Computed values

## Ba3Gd2Lu2O9 in R3, #146, O_i
r²SCAN results
binding energy of one added O atom: -0.01 eV
volume that one added O atom takes up: 6.2 Å³
change of the cell's net moment with one O atom added: 0.00 μB

## beta-vanadyl phosphate, O_i
r²SCAN results
binding energy of one added O atom: -1.90 eV
volume that one added O atom takes up: 12.6 Å³
change of the cell's net moment with one O atom added: 2 μB

## La2GdLuO6 in P2_1/c, #14, O_i
r²SCAN results
binding energy of one added O atom: -0.49 eV
volume that one added O atom takes up: 9.7 Å³
change of the cell's net moment with one O atom added: 0.00 μB

## Cs3Rb4GdO5 in P1, interstitial O
r²SCAN results
binding energy of one added O atom: 1.04 eV
volume that one added O atom takes up: 10.0 Å³
change of the cell's net moment with one O atom added: 0.00 μB

## KNdCuO3 in C2/m, #12, O_i
r²SCAN results
remark: 4f moments left out
binding energy of one added O atom: 0.13 eV
volume that one added O atom takes up: 7.9 Å³
change of the cell's net moment with one O atom added: 2 μB
size of the change of volume on adding one O atom: 7.9 Å³

## ZrPtAu in Cmcm, #63, O_i
r²SCAN results
binding energy of one added O atom: 1.02 eV
volume that one added O atom takes up: 12.2 Å³
change of the cell's net moment with one O atom added: 0.00 μB